1. La3Au4Zn2 in #38: r²SCAN volume-specific absorption cross-section σ_abs/V of a small sphere in H₂O (400–700 nm) 23 μm²/μm³, volume-specific absorption cross-section σ_abs/V of a small sphere in H₂O (700–1350 nm) 5.5 μm²/μm³
2. C24H16Cl2CuN2O4 in #2: r²SCAN+rVV10 elastic stiffness C44 6.2 GPa, elastic stiffness C55 11.1 GPa, elastic stiffness C66 25.6 GPa, elastic stiffness C14 2.3 GPa, elastic stiffness C15 5.4 GPa, elastic stiffness C16 -13.7 GPa
3. FrFe2S3 in #63: r²SCAN+rVV10 Vzz(Fr) 4.72 ×10²¹ V/m², asymmetry parameter η of the Fr EFG tensor 0.89, Vzz(Fe) 3.04 ×10²¹ V/m², asymmetry parameter η of the Fe EFG tensor 0.65
4. Sn3Se2I2 in #12: r²SCAN+rVV10 hole effective mass along the b axis 0.14 m₀, hole effective mass mh* at 12° from the (001) normal 0.37 m₀, effective mass of holes at 12° to the a-axis 0.88 m₀